Simulation summary

Task: estimate the HSE06 hybrid DFT result for the (100) face of KNa2O4V (I-42m) (film thickness 11.5 Å).
Answer: CBM depth below vacuum 1.96 eV

Q: What does HSE06 hybrid DFT give for the (001) surface of Ca2BiF (P21/c) (10.3 Å film)?
A: The nearest-neighbor distance averaged over all atoms is 2.532 Å, the slab thickness between the outermost nuclei is 8.614 Å and the minimum distance between any two atoms is 2.195 Å.

Task: estimate the HSE06 hybrid DFT result for a neutral germanium-site vacancy (site 1 of 2) in Ge4HfO8Sn (P2/m) (42-atom host supercell, chemical potentials taken from the elemental phases).
Answer: ΔEf 1.50 eV

Q: What does PBEsol+DMFT give for the (110) face of CoMn2Sn (F-43m) (film thickness 6.3 Å)?
A: The calculated band gap Eg is 0.00 eV.

Task: estimate the TM result for the (100) face of Au4In (I4/m) (film thickness 6.6 Å) (remark: doubtful: it includes the strain energy of another functional's geometry).
Answer: γ_surf 1.29 J/m2

Q: What does HISS give for a substitutional hafnium impurity at the titanium site in AuCTi3 (Pm-3m) (sublattice concentration 1/21)?
A: The average DOS within approximately ±0.4 eV of the Fermi level is 0.271 states/eV per atom.

Task: estimate the r2SCAN+SOC result for a substitutional tungsten impurity at the niobium site (site 1 of 3) in Nb7Ti (I4/mmm) (sublattice concentration 1/28).
Answer: substitutional energy -0.05 eV

Q: What does HSE06 hybrid DFT give for the (100) face of InO8V2Y (I-4m2) (film thickness 10.5 Å)?
A: The nearest-neighbor distance averaged over all atoms is 1.777 Å, the slab thickness between the outermost nuclei is 9.321 Å and the minimum distance between any two atoms is 1.627 Å.

Task: estimate the r2SCAN meta-GGA result for the (10-10) face of Al6FeGe2 (P-62m) (film thickness 17.5 Å).
Answer: nearest-neighbor distance averaged over all atoms 2.466 Å, slab thickness between the outermost nuclei 15.78 Å and minimum distance between any two atoms 2.373 Å

Task: estimate the DFT (PBEsol) result for IrRuScZr (F-43m).
Answer: E_f -0.83 eV per atom

Task: estimate the r2SCAN meta-GGA result for As2Ba2Ge (P21/c).
Answer: atomic volume 31.8 Å3/atom

Q: What does LAK give for a neutral I interstitial in InPb2I5 (Fmmm) (32-atom cell, from the pure elements) (remark: doubtful: it includes the strain energy of another functional's geometry)?
A: The ΔEf is 2.20 eV.